We ran harmonic transition-state theory on r2SCAN+rVV10//rev-vdW-DF2 on the splitting of surface-bound CH3C(CH2)(CH3)N into surface-bound CH3C(CH2)CH3 and one nitrogen adatom on the molybdenum/silicon-terminated (110) face of tetragonal MoSi2 (remark: the same calculation in rev-vdW-DF2 missed its lab check on barriers) and found that its lg(k_fwd/s⁻¹) at 200 °C is 8.3, its lg(k_fwd/s⁻¹) at 300 °C is 9.2, its lg(k_fwd/s⁻¹) at 400 °C is 9.9 and its log10 of the reverse reaction rate per site in s⁻¹ at unit coverages and 300 °C is 4.4. When a V(Ga) center in ZB gallium(III) arsenide (charge 0, spin 3/2, about C3v symmetry, nucleus: As with 4 Ga at 2.45 to 2.47 Å, 4.02 Å from the atom with the most spin, mean of 3 alike) is calculated with DD-PBE0 on HSE06 geometries, the Voronoi spin population of the atom is 0.043 electrons.